Relaxed structures from a DFT study of an O vacancy in amorphous In-Ga-Zn oxide (In:Ga:Zn = 2:3:1)

They can include metastable forms and reference structures, such as a clean host or a free molecule. Learned potentials proposed many of the starting structures, and made any amorphous part.

A periodic cell (Ga36In24O101Zn12, charge +2), relaxed in r2SCAN:
173
Lattice="13.1329 0 0 0 13.1329 0 0 0 13.1329" pbc="T T T"
In 2.262 3.484 0.075
O 9.456 3.709 0.25
Ga 9.848 1.876 0.416
Ga 3.81 12.424 0.356
In 7.333 3.646 0.467
O 12.482 9.084 0.507
Ga 5.061 9.568 0.547
In 7.293 7.136 0.58
O 0.241 0.122 0.693
O 11.584 5.442 0.722
O 10.215 11.506 0.671
O 3.548 5.043 0.819
Zn 3.051 6.922 0.84
Ga 6.98 13.127 0.796
Ga 12.634 1.762 0.906
In 8.29 10.236 1.049
O 8.104 1.474 1.121
O 2.152 10.869 1.207
In 12.529 7.249 1.294
O 4.859 11.268 1.276
O 3.093 0.598 1.468
O 0.711 3.009 1.5
O 6.522 8.943 1.474
O 5.58 3.102 1.631
O 3.784 8.581 1.607
O 11.032 1.038 1.667
Ga 9.932 4.91 1.651
O 8.969 6.549 1.804
O 7.51 11.848 2.036
Ga 4.464 1.66 2.118
Ga 11.032 12.27 2.144
O 0.909 6.111 2.171
O 6.019 6.369 2.177
In 1.327 12.545 2.302
O 5.929 0.632 2.532
O 8.062 4.137 2.48
Zn 12.941 4.473 2.559
In 4.59 4.761 2.678
Ga 2.83 9.859 2.661
O 9.291 9.71 2.771
O 12.59 11.466 2.818
Zn 5.181 7.983 3.008
In 7.312 2.221 3.139
O 11.029 4.484 3.1
Zn 9.778 7.909 3.112
O 11.683 7.731 3.179
In 5.758 11.685 3.218
O 3.562 2.774 3.301
O 1.378 8.795 3.32
Ga 1.669 6.944 3.627
O 9.917 12.318 3.64
In 7.512 5.883 3.667
O 3.419 6.352 3.747
O 4.327 10.113 3.772
O 1.123 0.792 3.851
Ga 1.878 2.466 3.945
O 1.954 11.214 3.928
Ga 0.271 10.223 4.005
O 0.923 3.953 4.133
Ga 8.87 10.795 4.168
O 8.963 2.03 4.294
O 5.767 4.867 4.428
Ga 10.113 0.707 4.64
Zn 11.941 6.624 4.633
O 7.028 10.671 4.603
O 4.472 12.65 4.633
O 8.697 7.354 4.657
O 11.529 1.94 4.947
In 10.274 3.67 4.884
O 5.676 7.779 4.862
O 6.184 2.327 4.953
O 0.71 6.564 5.148
Ga 3.453 11.21 5.197
O 8.352 4.622 5.388
In 4.546 1.334 5.536
Ga 1.367 0.261 5.625
Ga 5.985 9.433 5.582
Ga 1.089 4.867 5.718
In 4.513 6.093 5.658
O 9.754 10.286 5.708
O 12.947 10.413 5.748
O 2.483 1.837 5.78
O 11.162 5.472 5.879
Ga 6.745 3.799 5.961
Zn 9.3 6.154 6.145
Zn 8.787 8.775 6.329
O 10.283 0.075 6.374
O 4.368 10.053 6.393
O 2.772 4.681 6.512
In 11.298 11.427 6.523
O 2.379 12.102 6.495
O 13.068 0.284 6.706
Ga 11.514 1.562 6.779
O 0.233 3.735 6.93
O 5.727 4.96 7.009
O 7.029 9.183 7.086
O 10.467 3.26 7.151
O 3.713 7.122 7.308
O 7.475 2.525 7.357
Zn 1.919 2.86 7.4
Zn 1.039 10.902 7.403
O 9.511 7.475 7.479
O 4.798 1.075 7.582
Ga 3.695 8.91 7.647
In 11.938 4.88 7.853
O 1.923 9.283 8.006
O 0.52 6.354 8.131
Ga 8.951 3.284 8.179
In 2.562 5.737 8.373
O 12.422 11.437 8.354
O 11.668 1.292 8.543
Ga 6.262 1.712 8.517
O 8.333 4.964 8.582
Ga 13.129 0.126 8.732
In 3.348 0.268 8.837
O 1.452 1.501 8.815
Ga 0.88 8.029 8.829
Ga 6.676 8.83 8.828
In 6.288 5.313 8.96
Ga 9.039 6.634 9.025
O 4.831 8.913 9.121
O 2.462 3.833 9.307
O 10.84 5.826 9.28
O 1.787 12.066 9.338
O 5.815 3.287 9.396
O 7.191 7.168 9.408
O 12.519 8.729 9.597
O 4.517 11.788 9.73
O 6.94 0.527 9.844
O 9.29 2.537 9.828
O 7.523 10.018 10.005
Ga 4.121 3.514 10.104
O 2.176 7.124 10.051
Ga 11.475 7.323 10.149
Zn 12.151 10.652 10.11
Ga 1.112 2.803 10.208
O 12.53 3.545 10.153
O 4.074 1.579 10.323
O 4.567 5.437 10.285
O 9.72 7.815 10.376
In 11.199 1.841 10.48
Ga 2.966 11.158 10.499
O 12.541 0.23 10.565
Ga 8.107 1.573 10.828
In 6.243 11.514 10.848
In 4.023 8.242 10.902
Ga 8.913 9.303 11.032
O 2.408 9.56 11.09
O 10.289 10.593 11.138
Ga 1.196 6.547 11.534
O 12.478 6.578 11.471
Ga 5.207 1.756 11.749
O 1.504 2.024 11.833
O 13.097 11.024 11.798
O 9.584 0.934 11.854
O 6.912 2.432 11.909
O 5.102 9.922 11.898
In 0.888 13.034 11.878
O 1.218 4.763 11.951
Zn 9.507 12.156 12.025
O 2.804 12.273 11.994
O 4.249 3.448 12.06
In 12.177 4.527 12.072
Ga 4.871 5.326 12.251
O 7.577 11.961 12.431
O 4.529 7.137 12.524
O 11.661 2.488 12.616
O 6.692 5.396 12.647
O 8.425 8.762 12.721
In 1.209 9.684 12.841
Zn 11.471 10.405 12.823
O 5.333 0.35 12.915
O 1.551 7.592 12.982

A periodic cell (Ga36In24O101Zn12, charge +2), relaxed in HSE06:
173
Lattice="13.1329 0 0 0 13.1329 0 0 0 13.1329" pbc="T T T"
In 2.217 3.529 0.112
O 9.415 3.694 0.281
Ga 9.81 1.868 0.409
Ga 3.797 12.456 0.354
In 7.3 3.656 0.488
O 12.462 9.039 0.455
In 7.318 7.14 0.608
Ga 5.061 9.582 0.577
O 0.231 0.152 0.725
O 11.506 5.506 0.656
O 10.196 11.489 0.676
Zn 3.078 6.851 0.804
Ga 6.95 13.123 0.791
Ga 12.582 1.774 0.921
O 8.077 1.458 1.115
O 3.301 4.965 1.095
In 8.29 10.219 1.068
O 2.121 10.863 1.197
In 12.441 7.261 1.343
O 4.848 11.29 1.257
O 6.534 8.934 1.441
O 3.079 0.579 1.506
O 0.636 3.029 1.486
O 5.497 3.081 1.549
Ga 9.949 4.908 1.622
O 3.778 8.567 1.578
O 10.991 1.021 1.651
O 8.941 6.506 1.842
O 7.475 11.827 2.008
Ga 4.466 1.632 2.132
Ga 11.004 12.267 2.147
O 0.784 6.145 2.24
O 6.002 6.348 2.15
In 1.317 12.556 2.315
O 7.971 4.089 2.486
O 5.941 0.626 2.552
Zn 12.961 4.446 2.618
Ga 2.809 9.854 2.635
In 4.583 4.712 2.684
O 9.263 9.708 2.796
O 12.572 11.477 2.812
Zn 5.07 7.886 3.029
In 7.334 2.172 3.148
O 11.023 4.427 3.06
O 11.617 7.748 3.211
Zn 9.718 7.902 3.156
In 5.748 11.68 3.218
O 1.358 8.811 3.32
O 3.644 2.66 3.436
In 7.484 5.847 3.648
Ga 1.666 6.967 3.623
O 9.897 12.313 3.648
O 4.304 10.124 3.74
O 3.425 6.423 3.757
O 1.141 0.786 3.885
O 1.945 11.216 3.9
Ga 1.931 2.437 4.02
Ga 0.267 10.252 4.003
O 1.005 3.945 4.144
Ga 8.858 10.796 4.19
O 8.985 2.007 4.289
O 5.738 4.857 4.402
O 7.016 10.674 4.605
Ga 10.125 0.688 4.661
Zn 11.984 6.67 4.664
O 8.625 7.329 4.664
O 4.492 12.64 4.653
In 10.291 3.647 4.862
O 5.66 7.778 4.863
O 11.531 1.92 4.966
O 6.211 2.299 4.957
O 0.735 6.569 5.16
Ga 3.452 11.202 5.173
O 8.369 4.593 5.341
In 4.554 1.333 5.53
Ga 5.981 9.426 5.576
Ga 1.376 0.252 5.652
Ga 1.143 4.878 5.717
In 4.519 6.092 5.652
O 9.73 10.289 5.734
O 12.918 10.428 5.738
O 2.497 1.817 5.84
O 11.159 5.464 5.838
Ga 6.788 3.762 5.935
Zn 9.293 6.138 6.112
Zn 8.764 8.767 6.344
O 10.315 0.049 6.383
O 4.362 10.037 6.369
O 2.809 4.698 6.519
O 2.357 12.054 6.454
In 11.278 11.39 6.567
O 13.108 0.336 6.761
Ga 11.525 1.544 6.801
O 0.26 3.78 6.929
O 5.773 4.947 6.938
O 10.508 3.253 7.143
O 7.011 9.183 7.091
O 7.523 2.521 7.345
O 3.737 7.124 7.304
Zn 1.901 2.863 7.434
O 9.543 7.465 7.442
Zn 1.036 10.894 7.393
O 4.81 1.076 7.591
Ga 3.704 8.909 7.641
In 11.947 4.925 7.792
O 1.935 9.282 8.006
O 0.546 6.372 8.116
Ga 9 3.267 8.176
In 2.578 5.758 8.366
O 12.433 11.444 8.362
Ga 6.306 1.696 8.49
O 8.397 4.964 8.518
O 11.647 1.26 8.569
Ga 0.025 0.148 8.756
In 6.362 5.289 8.844
Ga 0.893 8.035 8.831
Ga 6.669 8.806 8.831
In 3.387 0.321 8.901
O 1.48 1.536 8.872
Ga 9.077 6.64 8.993
O 4.828 8.912 9.13
O 10.876 5.845 9.239
O 5.846 3.283 9.342
O 2.48 3.87 9.321
O 1.82 12.105 9.302
O 7.225 7.144 9.352
O 12.531 8.732 9.593
O 6.989 0.537 9.806
O 9.309 2.557 9.841
O 4.516 11.811 9.784
Ga 4.159 3.529 10.044
O 7.517 9.98 10.022
O 4.652 5.469 10.103
O 2.18 7.133 10.052
Ga 11.492 7.325 10.142
Zn 12.157 10.653 10.119
O 12.546 3.527 10.201
Ga 1.143 2.839 10.263
O 4.096 1.632 10.374
O 9.736 7.813 10.357
In 11.211 1.848 10.493
Ga 2.933 11.193 10.5
O 12.591 0.27 10.586
Ga 8.106 1.59 10.818
In 6.236 11.457 10.85
In 3.983 8.278 10.911
Ga 8.929 9.287 11.04
O 2.393 9.596 11.093
O 10.278 10.598 11.138
O 12.492 6.567 11.442
Ga 1.2 6.555 11.538
O 9.568 0.93 11.849
Ga 5.198 1.853 11.814
O 13.096 11.036 11.816
O 1.559 2.051 11.88
O 6.921 2.471 11.9
O 1.21 4.769 11.939
O 5.109 9.866 11.916
In 0.881 13.061 11.933
O 4.297 3.61 12.005
Ga 5.064 5.374 11.964
Zn 9.467 12.149 12.033
O 2.787 12.302 11.998
In 12.182 4.537 12.078
O 4.445 7.014 12.438
O 7.528 11.982 12.409
O 11.627 2.503 12.622
O 6.788 5.436 12.602
O 8.467 8.759 12.738
In 1.19 9.668 12.846
Zn 11.463 10.406 12.825
O 5.297 0.433 12.965
O 1.592 7.6 12.967

A periodic cell (Ga36In24O101Zn12, charge +2), relaxed in r2SCAN:
173
Lattice="13.1329 0 0 0 13.1329 0 0 0 13.1329" pbc="T T T"
O 5.25 0.596 0.132
In 2.426 3.444 0.156
O 9.521 3.694 0.344
O 12.6 8.923 0.263
Ga 5.096 9.343 0.392
Ga 9.858 1.852 0.456
In 7.396 3.65 0.522
Ga 3.761 12.14 0.484
O 0.343 0.02 0.556
In 7.383 7.176 0.56
O 3.704 5.288 0.687
O 10.244 11.421 0.676
Ga 12.637 1.588 0.766
Ga 7.006 0.038 0.899
O 11.711 5.297 0.857
Zn 2.73 6.899 1.109
In 8.286 10.25 1.123
O 2.217 10.747 1.111
O 8.135 1.506 1.216
O 5.014 11.103 1.239
In 12.347 7.253 1.319
O 0.618 2.87 1.5
O 6.564 8.939 1.501
O 11.067 0.936 1.627
O 9.179 6.665 1.599
O 3.788 8.48 1.616
O 3.143 0.262 1.689
Ga 4.542 1.536 1.829
O 5.727 3.104 1.773
Ga 9.881 4.928 1.756
O 0.997 6.27 1.993
O 7.574 11.886 2.113
O 3.213 2.9 2.249
O 6.079 6.38 2.186
Ga 10.987 12.197 2.182
In 1.291 12.415 2.243
Zn 12.838 4.509 2.437
O 8.15 4.249 2.561
In 4.605 4.803 2.582
Ga 2.848 9.767 2.634
O 5.922 0.63 2.676
O 12.571 11.352 2.74
O 9.367 9.773 2.83
Zn 5.284 8.059 2.973
Ga 1.614 2.429 3.129
Zn 9.735 7.924 3.094
In 7.234 2.288 3.228
O 11.683 7.806 3.197
In 5.762 11.621 3.212
O 11.004 4.71 3.26
O 1.379 8.741 3.356
O 1.103 0.78 3.722
O 3.329 6.252 3.741
Ga 1.602 6.902 3.655
O 9.96 12.342 3.725
In 7.396 5.886 3.785
O 4.328 10.034 3.756
O 0.934 3.909 3.891
O 1.951 11.137 3.856
Ga 0.253 10.158 3.977
Ga 8.871 10.807 4.24
O 8.913 2.081 4.336
O 5.651 4.802 4.415
Zn 11.79 6.491 4.527
O 8.678 7.306 4.574
O 7.034 10.585 4.61
Ga 10.118 0.795 4.655
O 4.584 12.489 4.75
O 11.498 2.076 4.905
O 5.7 7.709 4.855
In 10.146 3.75 4.963
O 0.568 6.361 5.049
O 6.124 2.344 5.054
Ga 3.444 11.111 5.183
Ga 1.447 0.335 5.521
Ga 1.028 4.648 5.545
O 8.236 4.674 5.516
In 4.622 1.156 5.65
In 4.451 6.061 5.624
Ga 6.003 9.36 5.615
O 2.624 1.756 5.75
O 12.877 10.396 5.693
O 9.735 10.438 5.835
O 11.012 5.55 5.942
Ga 6.678 3.784 6.099
Zn 9.185 6.314 6.171
O 10.345 0.218 6.396
O 4.345 9.938 6.379
O 2.319 12.037 6.391
O 2.663 4.566 6.454
In 11.37 11.594 6.484
O 13.13 0.354 6.619
Ga 11.64 1.714 6.739
Zn 8.861 9.081 6.739
O 0.134 3.635 6.841
O 5.66 5.013 7.065
O 10.436 3.306 7.188
O 3.591 7.059 7.245
O 6.989 9.215 7.177
Zn 1.013 10.844 7.249
Zn 1.917 2.768 7.268
O 7.426 2.58 7.489
O 9.463 7.55 7.575
O 4.823 1.123 7.696
Ga 3.643 8.838 7.653
In 11.902 4.937 7.796
O 1.857 9.24 7.903
O 0.398 6.377 8.072
Ga 8.944 3.327 8.249
In 2.384 5.668 8.233
O 12.521 11.482 8.312
O 11.796 1.389 8.503
Ga 0.071 0.168 8.696
Ga 6.205 1.816 8.684
O 8.312 4.999 8.667
O 1.514 1.576 8.794
Ga 0.84 8.035 8.817
Ga 6.6 8.845 8.921
In 3.39 0.343 8.96
In 6.257 5.41 9.018
Ga 9.052 6.644 9.114
O 4.756 8.806 9.143
O 10.852 5.835 9.319
O 5.777 3.442 9.507
O 2.51 3.944 9.458
O 7.199 7.208 9.485
O 4.641 11.827 9.627
O 1.865 12.2 9.566
O 12.511 8.724 9.651
O 6.954 0.578 9.916
O 9.336 2.533 9.867
O 2.123 7.031 9.929
O 7.536 10.036 10.031
Zn 12.195 10.694 10.078
Ga 1.181 2.823 10.232
O 12.602 3.562 10.205
Ga 11.505 7.298 10.231
Ga 4.133 3.661 10.318
O 4.183 1.648 10.384
O 12.566 0.217 10.53
In 11.256 1.842 10.454
O 9.749 7.799 10.478
O 4.587 5.611 10.569
Ga 3.23 11.124 10.556
O 2.382 9.568 10.817
In 6.294 11.566 10.847
Ga 8.162 1.57 10.891
In 3.901 8.105 10.941
Ga 8.96 9.34 11.044
O 10.324 10.634 11.125
Ga 1.263 6.441 11.488
O 12.541 6.529 11.54
In 1.042 12.981 11.71
O 4.906 10.143 11.831
O 0.01 11.009 11.769
O 9.62 0.915 11.9
Ga 5.247 1.786 11.855
O 1.57 2.018 11.85
O 6.973 2.426 11.973
O 2.971 12.274 12.011
In 12.248 4.466 12.133
O 1.262 4.739 12.149
Zn 9.505 12.14 12.075
O 4.324 3.428 12.219
Ga 4.999 5.613 12.431
O 5.134 7.541 12.526
O 7.538 12.096 12.471
O 11.666 2.451 12.592
O 2.116 7.633 12.574
In 1.308 9.617 12.644
O 6.813 5.396 12.706
O 8.426 8.873 12.728
Zn 11.571 10.414 12.827

A periodic cell (Ga36In24O101Zn12, charge +2), relaxed in HSE06:
173
Lattice="13.1329 0 0 0 13.1329 0 0 0 13.1329" pbc="T T T"
O 5.246 0.61 0.127
In 2.447 3.454 0.143
O 9.509 3.677 0.349
O 12.589 8.911 0.251
Ga 5.09 9.329 0.412
Ga 9.838 1.839 0.452
In 7.39 3.644 0.522
Ga 3.728 12.108 0.487
O 0.344 0.047 0.586
In 7.387 7.16 0.57
O 3.718 5.287 0.687
O 10.232 11.407 0.689
Ga 12.61 1.599 0.79
Ga 6.991 0.03 0.879
O 11.719 5.306 0.85
Zn 2.74 6.9 1.085
In 8.283 10.227 1.146
O 2.203 10.743 1.114
O 8.118 1.492 1.206
O 4.996 11.095 1.242
In 12.364 7.25 1.316
O 0.595 2.877 1.507
O 6.564 8.918 1.492
O 11.044 0.924 1.623
O 9.17 6.637 1.581
O 3.789 8.478 1.637
O 3.147 0.242 1.688
Ga 9.888 4.913 1.742
Ga 4.543 1.524 1.809
O 5.726 3.101 1.781
O 1.006 6.296 2
O 7.543 11.869 2.08
O 3.205 2.886 2.198
O 6.087 6.374 2.192
Ga 10.973 12.192 2.189
In 1.293 12.431 2.257
Zn 12.838 4.508 2.443
O 8.149 4.219 2.549
In 4.614 4.809 2.574
Ga 2.849 9.774 2.639
O 5.916 0.628 2.672
O 12.569 11.374 2.754
O 9.347 9.764 2.851
Zn 5.291 8.041 2.986
Ga 1.615 2.439 3.1
Zn 9.722 7.905 3.071
In 7.225 2.271 3.225
O 10.998 4.672 3.243
O 11.661 7.773 3.17
In 5.757 11.631 3.21
O 1.384 8.758 3.378
O 1.138 0.798 3.731
Ga 1.622 6.918 3.654
O 9.941 12.337 3.728
In 7.407 5.83 3.757
O 3.337 6.247 3.751
O 4.321 10.065 3.757
O 1.953 11.151 3.843
O 0.964 3.914 3.887
Ga 0.27 10.19 3.986
O 8.901 2.067 4.33
Ga 8.87 10.8 4.263
O 5.647 4.812 4.403
Zn 11.816 6.488 4.519
O 8.649 7.265 4.521
O 7.032 10.601 4.615
Ga 10.097 0.783 4.669
O 4.606 12.499 4.765
O 11.473 2.06 4.918
O 5.674 7.742 4.875
In 10.144 3.736 4.954
O 0.584 6.361 5.037
O 6.118 2.354 5.053
Ga 3.453 11.13 5.179
Ga 1.457 0.357 5.534
Ga 1.069 4.658 5.535
O 8.249 4.656 5.503
In 4.477 6.07 5.626
Ga 5.994 9.385 5.625
In 4.639 1.155 5.668
O 12.867 10.412 5.692
O 2.653 1.746 5.793
O 11 5.552 5.913
O 9.732 10.449 5.861
Ga 6.7 3.777 6.101
Zn 9.183 6.332 6.126
O 10.349 0.201 6.402
O 4.334 9.947 6.382
O 2.303 12.032 6.362
O 2.681 4.578 6.468
In 11.369 11.587 6.507
O 0.01 0.378 6.633
Ga 11.623 1.7 6.75
O 0.153 3.675 6.831
Zn 8.844 9.129 6.807
O 5.696 5.021 7.052
O 10.452 3.312 7.184
O 3.6 7.056 7.243
O 6.97 9.258 7.195
Zn 1.014 10.847 7.246
Zn 1.915 2.786 7.274
O 7.458 2.58 7.481
O 9.43 7.55 7.551
Ga 3.64 8.834 7.646
O 4.857 1.088 7.702
In 11.912 4.973 7.74
O 1.859 9.241 7.909
O 0.421 6.387 8.067
In 2.394 5.677 8.238
Ga 8.971 3.326 8.256
O 12.521 11.495 8.318
O 11.797 1.387 8.511
Ga 0.088 0.185 8.698
Ga 6.245 1.799 8.666
O 8.323 4.981 8.704
O 1.533 1.591 8.802
Ga 0.848 8.035 8.822
Ga 6.583 8.831 8.926
In 3.415 0.369 8.974
In 6.27 5.383 9.012
Ga 9.051 6.639 9.092
O 4.742 8.809 9.145
O 10.865 5.855 9.256
O 7.193 7.192 9.447
O 5.772 3.417 9.47
O 2.513 3.962 9.471
O 1.876 12.223 9.517
O 12.511 8.713 9.649
O 4.628 11.837 9.671
O 6.972 0.585 9.905
O 9.356 2.517 9.866
O 2.132 7.041 9.939
O 7.518 10.006 10.053
Zn 12.193 10.682 10.077
Ga 1.197 2.821 10.238
O 12.621 3.548 10.248
Ga 11.503 7.284 10.217
Ga 4.146 3.66 10.306
O 4.171 1.657 10.405
O 12.608 0.259 10.532
In 11.272 1.854 10.458
O 4.625 5.577 10.546
O 9.745 7.785 10.464
Ga 3.161 11.159 10.523
O 2.363 9.591 10.83
Ga 8.173 1.565 10.887
In 6.268 11.518 10.868
In 3.893 8.164 10.954
Ga 8.953 9.316 11.055
O 10.306 10.618 11.13
Ga 1.262 6.455 11.489
O 12.541 6.502 11.509
O 13.127 11.027 11.776
In 1.025 13.01 11.753
O 9.621 0.904 11.9
Ga 5.26 1.799 11.852
O 1.589 2.036 11.864
O 4.905 10.112 11.857
O 6.984 2.432 11.964
O 2.931 12.262 12.016
Zn 9.481 12.127 12.084
O 4.337 3.439 12.211
In 12.284 4.455 12.154
O 1.275 4.768 12.186
Ga 5 5.606 12.41
O 7.513 12.106 12.445
O 5.088 7.524 12.516
O 11.661 2.453 12.601
O 2.083 7.66 12.579
In 1.285 9.634 12.649
O 6.807 5.396 12.728
O 8.429 8.864 12.744
Zn 11.549 10.396 12.821

A periodic cell (Ga36In24O101Zn12, charge +2), relaxed in r2SCAN:
173
Lattice="13.1329 0 0 0 13.1329 0 0 0 13.1329" pbc="T T T"
O 5.31 0.564 0.12
In 2.382 3.382 0.158
O 12.624 8.9 0.254
O 9.534 3.732 0.352
Ga 5.129 9.396 0.381
Ga 3.841 12.246 0.43
Ga 9.891 1.888 0.467
In 7.408 3.703 0.53
O 0.35 13.112 0.468
In 7.474 7.241 0.622
Ga 12.676 1.556 0.718
O 3.745 5.333 0.678
O 10.298 11.432 0.674
Ga 7.066 0.075 0.9
O 11.727 5.286 0.892
Zn 2.699 6.912 1.108
In 8.323 10.313 1.093
O 2.203 10.747 1.065
O 8.16 1.553 1.231
In 12.328 7.257 1.342
O 4.907 11.103 1.322
O 0.649 2.828 1.493
O 6.59 9 1.497
O 3.132 0.357 1.598
O 11.102 0.944 1.614
O 9.263 6.704 1.602
O 3.793 8.489 1.58
O 5.738 3.134 1.761
Ga 9.895 4.946 1.788
Ga 4.55 1.586 1.855
O 1.001 6.291 1.997
O 7.569 11.912 2.118
O 6.094 6.426 2.189
Ga 11.021 12.216 2.187
In 1.312 12.414 2.164
O 3.224 2.943 2.286
Zn 12.843 4.489 2.43
O 8.15 4.294 2.572
In 4.591 4.831 2.581
Ga 2.882 9.801 2.588
O 5.918 0.661 2.688
O 12.598 11.362 2.721
O 9.363 9.785 2.813
Zn 5.273 8.092 2.973
Zn 9.75 7.951 3.134
In 7.228 2.323 3.241
Ga 1.635 2.413 3.163
O 11.692 7.81 3.226
In 5.769 11.627 3.219
O 11.008 4.712 3.289
O 1.408 8.771 3.344
O 1.073 0.749 3.665
O 3.322 6.283 3.748
Ga 1.594 6.937 3.656
O 9.97 12.349 3.717
In 7.362 5.909 3.831
O 4.347 9.992 3.77
O 1.997 11.169 3.808
O 0.914 3.898 3.88
Ga 0.296 10.188 3.962
Ga 8.869 10.813 4.227
O 8.903 2.08 4.349
O 5.623 4.805 4.404
Zn 11.772 6.472 4.54
O 8.683 7.306 4.593
O 7.036 10.577 4.61
Ga 10.118 0.796 4.662
O 4.603 12.465 4.762
O 11.494 2.078 4.896
O 5.719 7.692 4.862
In 10.133 3.744 4.982
O 0.558 6.368 5.038
O 6.115 2.345 5.066
Ga 3.45 11.087 5.175
Ga 1.446 0.288 5.457
Ga 0.983 4.65 5.529
O 8.207 4.664 5.539
O 2.612 1.748 5.602
In 4.428 6.073 5.62
Ga 5.992 9.355 5.616
In 4.621 1.135 5.661
O 12.913 10.42 5.672
O 9.728 10.427 5.816
O 10.995 5.534 5.963
Ga 6.657 3.762 6.135
Zn 9.178 6.303 6.193
O 10.369 0.216 6.398
O 2.628 4.537 6.433
O 4.328 9.908 6.387
O 2.324 12.021 6.364
In 11.369 11.572 6.454
O 0.031 0.355 6.597
Ga 11.686 1.702 6.722
Zn 8.835 9.091 6.733
O 0.097 3.607 6.805
O 5.623 5.017 7.051
Zn 1.901 2.708 7.157
O 10.395 3.272 7.194
O 6.966 9.232 7.189
O 3.594 7.038 7.296
Zn 1.018 10.878 7.299
O 7.318 2.598 7.585
O 9.452 7.569 7.574
O 4.739 1.136 7.704
Ga 3.62 8.835 7.679
In 11.866 4.876 7.818
O 1.827 9.222 7.901
O 0.36 6.335 7.994
Ga 8.894 3.321 8.246
In 2.337 5.625 8.201
O 12.458 11.456 8.276
O 11.889 1.432 8.492
O 8.302 5.027 8.622
Ga 0.102 0.141 8.698
Ga 0.763 7.995 8.725
O 1.581 1.683 8.761
Ga 6.033 1.868 8.803
Ga 6.582 8.889 8.943
In 3.346 0.284 9.009
In 6.261 5.469 8.965
Ga 9.046 6.66 9.108
O 4.735 8.827 9.184
O 10.829 5.833 9.317
O 1.663 12.305 9.425
O 7.182 7.239 9.485
O 5.74 3.58 9.572
O 2.515 4.056 9.594
O 12.485 8.699 9.622
O 4.718 11.851 9.604
O 7.024 0.619 9.918
O 9.362 2.591 9.876
O 2.014 7.003 9.896
O 7.584 10.077 9.999
Zn 12.164 10.695 10.042
Ga 1.185 2.85 10.205
O 12.598 3.592 10.197
Ga 11.482 7.291 10.235
O 4.396 1.627 10.274
In 11.277 1.847 10.432
Ga 4.128 3.771 10.423
O 12.467 0.156 10.545
O 9.73 7.803 10.482
O 4.552 5.717 10.705
In 3.808 7.875 10.85
Ga 3.697 10.968 10.821
In 6.504 11.752 10.75
Ga 8.195 1.645 10.911
O 2.574 9.585 10.903
Ga 8.981 9.366 11.04
O 10.35 10.646 11.121
Ga 1.205 6.388 11.483
O 12.492 6.511 11.553
In 1.046 12.899 11.604
O 0.043 10.939 11.712
O 1.569 1.972 11.787
O 9.637 0.967 11.908
Ga 5.26 1.784 11.872
O 5.151 10.423 11.906
O 3.034 12.317 11.94
O 6.972 2.477 11.98
In 12.205 4.46 12.149
Zn 9.618 12.192 12.074
O 1.215 4.718 12.211
O 4.25 3.326 12.257
Ga 5.056 5.809 12.54
O 2.112 7.574 12.526
O 5.147 7.716 12.47
O 7.654 12.138 12.494
O 11.674 2.457 12.594
In 1.338 9.58 12.622
O 6.849 5.487 12.739
O 8.473 8.904 12.731
Zn 11.619 10.409 12.825
